Simulation summary

| compound | space group | case | method | remark | result |
|---|---|---|---|---|---|
| gaseous ZnH(OH) | - | name: hydrido(hydroxo)zinc | CCSD(T)//ωB97X-D3(BJ) | not checked against measurements | IP_vert 11.04 eV; adiabatic IE 10.72 eV |
| clean Si(001)-2×1 | - | reaction SiH4(g) → SiH3* + H* (dissociative adsorption; SiH3 goes to the Si atom and H to the Ga atom) at the two atoms of one dimer (bare Si and bare Ga), 2.36 nm² cell | transition-state theory on rev-vdW-DF2//r2SCAN+rVV10 | r2SCAN+rVV10 missed its lab check on barriers; a lower path may exist | log10 of the rate constant in s⁻¹ from the adsorbed state at 800 °C 9.2; log10 of the rate constant in s⁻¹ from the adsorbed state at 1000 °C 9.7 |
| Si(100)-(2×1), with one H on each dimer atom | - | band of the rock of CH3 bonded to N (mixed with the rock of CH3 bonded to C; the higher in wavenumber of 2 such; one mode per cell) at the reacting site after the step Si-H* + Hf(NEtMe)4 → Si-NEtMe* + HfH(NEtMe)3, 1.2 nm² cell | DFT-PBEsol | the product may have lower forms | harmonic frequency 1194 cm⁻¹ |
| splitting of the silicon–fluorine bond of Si(SiH3)3–F (a cluster mimicking silicon etched with a halogen) by OH⁻ in water | - | 6 additional explicit H₂O, etchant at 1 mol L⁻¹, associative reaction path | ωB97M-V/SMD//B3LYP-D4 | this method missed its lab check; rough, as its top isn't a saddle | gas-phase electronic energy term in the Gibbs free energy barrier ΔG‡ at 25 °C -77.1 kJ/mol; continuum solvation term of the activation Gibbs energy ΔG‡ at 25 °C 36.7 kJ/mol; vibrational zero-point term in the activation Gibbs energy at T = 25 °C 8.9 kJ/mol; thermal enthalpy component of the free energy barrier at 25 °C 1.8 kJ/mol; entropic contribution (−TΔS‡) to the Gibbs free energy of activation at 25 °C 50.2 kJ/mol |
| α-quartz silicon(IV) oxide | P3221, No. 154 | point defect Ce_Si | DFT-HSE06 | less sure for a partly filled d or f shell; the host's gap may be too narrow; not checked against measurements | ε(0/-) − Ev 4.76 eV; Ec − ε(0/-) 3.06 eV |
| a regular Si-O bond near the interface of amorphous SiO2 on amorphous InGaZnO4 | - | 0.4 Å into the amorphous InGaZnO4 from interface 1, total charge 0, reaction: among the atoms of Si-O + a free H atom, a step that breaks In-O, In-O and Zn-O and forms In-O, Zn-O, Zn-O and O-H | DFT-r2SCAN | one path at one site in one model; not checked against measurements | energy of the initial state relative to the neutral site alone and a free H atom 0.31 eV |
| aqueous cleavage of the Si-O bond of Si(OPO(OH)2)(OSiH3)2-OSiH3 (a cluster model of SiO2) by HF | - | 3 additional explicit H₂O, etchant at 1 mol L⁻¹, associative reaction path | ωB97M-V/C-PCM//B3LYP-D4 | this method missed its lab check | activation free energy at 25 °C (largest rise from the reactants or any earlier minimum) 42.5 kJ/mol; common logarithm of the transition-state theory (TST) rate per bond per second in 1 molar etchant at 25 °C 5.3 |
| an adlayer of iPr-amd on Al/Co-terminated CoAl(110) | - | 1.6 nm² cell, iPr-amd: N,N'-diisopropylacetamidinate | r2SCAN+rVV10//rev-vdW-DF2 | not checked against measurements; the slab's lower magnetic state isn't used | integral formation energy per adsorbate at 1.3 nm⁻² coverage, vs. CH4(g), NH3(g) and H2(g) 5.86 eV; integral formation energy per adsorbate at 1.9 nm⁻² coverage, vs. CH4(g), NH3(g) and H2(g) 6.08 eV |
| gaseous Mn(EtCp)2 | - | name: bis(ethylcyclopentadienyl)manganese | r2SCAN-D4//ωB97X-D3(BJ) | not checked against measurements | vertical electron detachment energy of the anion 0.83 eV |
| gaseous SiBrI3 | - | 10 Pa in 100 Pa of N2 | unimolecular rate theory on CCSD(T)//PBE0-D3(BJ) | the same calculation in ωB97M-V missed its lab check on main-group rates | log10 of the upper limit to the total single-step unimolecular decomposition rate in s⁻¹ at 100 °C -21.8; log10 of the upper limit to the total single-step unimolecular decomposition rate in s⁻¹ at 200 °C -14.3; log10 of the upper limit to the total single-step unimolecular decomposition rate in s⁻¹ at 300 °C -9.5; log10 of the upper limit to the total single-step unimolecular decomposition rate in s⁻¹ at 400 °C -6.2; temperature at which the upper bound on the total single-step unimolecular decomposition rate constant reaches 0.01 s⁻¹ 605 °C |
| interstitial N in a stack of amorphous Al2O3 between TiN(001) electrodes with 5.2 more O per nm² | - | 1.0 Å from the electrode's outer plane at interface 1, 8.6×10¹³ per cm² | DFT-HSE06 | one site in one model; includes another atom's leaving its site; not checked against measurements | formation energy at the metal gate Fermi level, chemical potential from N2 molecules 1.52 eV |
| elemental rhodium | Fm-3m, No. 225 | S diffusing interstitially, highest saddle point along the three-dimensional migration path, S with 4 Rh in its first coordination shell | DFT-r2SCAN | - | nearest S–Rh separation 2.03 Å; distance between the S atom and the closest Rh site of the perfect lattice 1.55 Å; jump length λ of the sulfur atom 1.64 Å |
| surface reaction RuHF4* + H* → RuF4* + H2* on the Al-terminated RuAl(100) surface | - | - | rev-vdW-DF2 | this method missed its lab check | barrier height from the separately adsorbed reactants 1.76 eV |
| the coincidence interface of RuAl(110) with N-terminated TiN(111) | - | matched at 13:21 surface cells, rotated by 11.3°, TiN strained by 1.7% and -1.2% | RPBE | the same calculation in r2SCAN missed its lab check; an idealized interface | work of adhesion of the interface 1.91 J/m² |
| Al/Ta co-doped orthorhombic Pbcn HfO2 with 12.5% Al and 12.5% Ta on the cation sites | - | fully relaxed Hf24Al4Ta4O64 supercell, one special quasi-random structure | DFT-PBEsol | not checked against measurements | shortest axis of the pseudocubic unit cell 4.831 Å; intermediate pseudocubic lattice parameter 5.120 Å; pseudocubic long-axis length 5.650 Å |
| a single Co adatom on Ta(110) with In in a quarter of its top layer | - | - | r2SCAN+rVV10 | this method missed its lab check on metal adatoms; functionals disagree on its spin; the added element's arrangement is assumed | adsorption energy referenced to the isolated gas-phase atom (negative if bound) -4.258 eV |
| S at the coincidence boundary between Ir (111) and TiN (001) | - | solute replacing Ir, d = 0.9 Å from the interface plane, solute density 1/1.02 nm⁻², coincidence cell 16:11, twist 4.3°, ε(TiN) = 3.6%, 0.3% | DFT-r2SCAN | not checked against measurements; an idealized interface, with no sites tried inside the TiN | dopant or impurity segregation energy, bulk Ir substitutional site as zero (negative if trapped) -1.42 eV |
| gaseous BH3(py)⁺ | - | doublet, cation of: trihydrido(pyridine)boron | ωB97X-D3(BJ) | - | max. Hirshfeld spin on one terminal H atom at the central B 0.23; Hirshfeld spin population on the pyridine ligand 0.12 |
| InGaZnO4 quenched into the amorphous state at 3 K ps⁻¹ | - | In atom (bonded to 5 O at 2.04 to 2.28 Å), non-defective cell, melt-quench realization 5 | r2SCAN with semicore states | such values missed their lab check, which had only other elements; a learned potential made the glass | ¹¹⁵In quadrupolar coupling constant C_Q -235 MHz |
| InAs (space group F-43m) doped with 5.6×10²⁰ cm⁻³ S occupying 3.12% of the As sublattice | - | periodic dopant array, charge state q = 0, cell fixed to the undoped r2SCAN+rVV10 lattice, no SOC | LAK on r2SCAN geometries | not checked against measurements | VBM shift upon doping, with host-core alignment -0.068 eV; Bloch character retained by the valence band edge 97 %; fraction of the valence band edge state on sulfur 1.1 %; EC(doped) − EC(undoped) with the host cores aligned -0.109 eV; spectral weight retained by the conduction band edge 97 %; percentage contribution of sulfur to the conduction band minimum (CBM) 1.6 % |
| gaseous PH2Ph | - | - | PBE0-D3(BJ) | a structure keeps a stray imaginary mode | dipole moment 1.36 D; energy of the highest occupied molecular orbital -7.34 eV; calculated E_gap (HOMO-LUMO) 6.48 eV; zero-point vibrational energy 285.0 kJ/mol; absolute entropy at 298 K (standard state) 345 J/(mol K); harmonic wavenumber of the strongest infrared band 2391 cm⁻¹ |
| amorphous Al2O3 surface with an OH density of 7.2 nm⁻² | - | reaction O-H* + Mo(NtBu)2(NMe2)2 → O-Mo(NtBu)2(NMe2)* + HNMe2 (Mo(NtBu)2(NMe2)2 = bis(tert-butylimido)bis(dimethylamido)molybdenum) at a full inhibitor layer of acetylacetone (enol) (bound by Hacac + OH* → C5H7O2* + H2O; 3.6 per nm²), less one molecule per cell,, 1.11 nm² periodic slab, gas held at 10 Pa | transition-state theory on HSE06-D3(BJ)//r2SCAN+rVV10 | not checked against measurements; a lower path may exist; crowded by its periodic images; one patch of a glass that a learned potential made; the slab has a lower form; with estimated vibrations | log10 of the site-normalised net rate (s⁻¹) at 150 °C, parallel reactions not considered -20.4; log10 of the site-normalised net rate (s⁻¹) at 250 °C, parallel reactions not considered -17.9; log10 of the site-normalised net rate (s⁻¹) at 350 °C, parallel reactions not considered -16.2 |
| gas-phase reaction Al(N(CH3)2)2(CH3) → Al(N(CH3)2)(CH3N)(CH3) + CH3 | - | - | optB88-vdW//PBE0-D3(BJ) | not checked against measurements | heat of reaction, ΔH, at 298 K 344.7 kJ/mol |
| gas-phase reaction La(iPr-fmd)3 + H2O → La(OH)(iPr-fmd)2 + HiPr-fmd | - | iPr-fmd: N,N'-diisopropylformamidinato | transition-state theory on PBE0-D3(BJ) | not checked against measurements; the saddle lies below the separated products; the reactants first form a complex; the barrier from the reactants' complex may be much higher; at the collision or kT/h limit | common logarithm of the pseudo-unimolecular rate constant in s⁻¹ at 300 °C with the co-reactant at 100 Pa 6.9 |
| reaction Ti(C6H6)2(g) + 9/2 [AlH(CH3)2]2(g) → Al3Ti(s) + 6 Al(CH3)3(g) + 2 C6H6(g) + 9/2 H2(g) | - | - | RPBE//rev-vdW-DF2 | this method missed its lab check, putting depositions too far uphill | reaction energy (electronic) 0.40 eV; Gibbs free energy change at 200 °C for gaseous reactants and products each at 1 bar -4.53 eV; Gibbs free energy change at 300 °C for gaseous reactants and products each at 1 bar -5.48 eV; Gibbs free energy change at 400 °C for gaseous reactants and products each at 1 bar -6.44 eV |
| the gas-phase ion-pair formation e⁻ + AlMe2(SMe) → AlMe2⁺ + SMe⁻ + e⁻ | - | - | B2GP-PLYP-D3(BJ)//ωB97X-D3(BJ) | not checked against measurements | minimum energy thermochemically required for the reaction at 0 K 8.28 eV |
| pristine p(2×2)-reconstructed Ge(100) with buckled dimers | - | O atom (bonded to 3 Ge of the surface) of reacted O3 (split into O (on Ge) and O2 (on Ge)), adsorbed at a surface density of 0.78 × 10¹⁴ per cm² | PBEsol ΔSCF on r2SCAN+rVV10 geometries | other products may be lower | EB(O 1s) (adsorbate-free surface E_vac = 0, calibrated to one experimental line) 535.79 eV |
| uncovered (110) face of molybdenum | - | C atom (in C2H5Zn; bonded to 3 H and C) of the adsorbed product of the step ZnEt2 → ZnEt* + Et*, adsorbed at a surface density of 0.89 × 10¹⁴ per cm² | RPBE ΔSCF on r2SCAN+rVV10 geometries | not checked against measurements; the product may have lower forms; a charge-transfer final state, so the main line may lie higher | C 1s CLS (reference: C bonded to 3 H and C in gas-phase Et2Zn, work function φ of the adsorbate-free surface added) -1.49 eV |
| the gas-phase reaction AlMe3 + H2S → AlMe2(SH) + CH4 | - | - | r2SCAN-D4//PBE0-D3(BJ) | not checked against measurements; the barrier from the reactants' complex may be much higher | enthalpy of activation at 298 K (one step, relative to separated reactants) -6.5 kJ/mol |
| tetragonal Hf0.5Zr0.5O2 in P42/nmc with La at 12.5% and Si at 6.25% of the cation sites and O vacancies at 3.12% of the O sites for charge neutrality | - | fully relaxed Hf13Zr13La4Si2O62 supercell, one special quasi-random structure | r2SCAN+rVV10 | this method missed its lab check; the tetragonal cell is distorted, and is tetragonal only on average | total energy relative to the ferroelectric orthorhombic phase (Pca21) -48.7 meV per formula unit |
| surface reaction Ir(C2H5)(CO)3(ads) + H(ads) → Ir(CO)3(ads) + C2H6(ads) on Al/Ir-terminated IrAl(110) | - | - | optB88-vdW//rev-vdW-DF2 | this method puts whole depositions too far uphill | reaction energy with each species adsorbed separately -0.12 eV |
| 4H-SiC | P63mc | O on C's site next to interstitial O, in its lowest form at each charge | DFT-HSE06 | not checked against measurements | variation in defect formation energy with Fermi level at the top of the valence band, charge state +2, isotropic volume change of -1.5% 190 meV; variation in defect formation energy with Fermi level at the top of the valence band, charge state +2, isotropic volume change of +1.5% -188 meV; strain-induced shift in formation energy under -2% in-plane biaxial strain on (001), q = +2, EF = E_VBM 988 meV; strain-induced shift in formation energy under +2% in-plane biaxial strain on (001), q = +2, EF = E_VBM -678 meV; formation enthalpy change of the defect in charge state +2 with uniaxial loading along [100] to -1% strain, preferred orientation, Fermi energy at the valence-band edge 105 meV; formation enthalpy change of the defect in charge state +2 with uniaxial loading along [100] to +1% strain, preferred orientation, Fermi energy at the valence-band edge -200 meV |